Calculated properties

- hydroxyl-covered monoclinic HfO2(-111) with OH densities of 2.3 nm⁻² (terminal) and 2.3 nm⁻² (bridging), surface Hf atom (bonded to 6 O, and to N of the adsorbate; 2.0 Å below the adsorbate-free surface's top heavy atom) beside intact adsorbed SiH2(NMe2)2, adsorbed at an areal density of 0.76/nm²: r²SCAN ΔSCF on r²SCAN+rVV10 geometries (remark: its lab check passed, but had no case like this; its calibration, in a metal, may not carry over; a bond of the surface opens; less sure for a transition metal in a compound) core-level Hf 4f7/2 binding energy (from the vacuum level of the adsorbate-free surface, calibrated to one measured line) 21.70 eV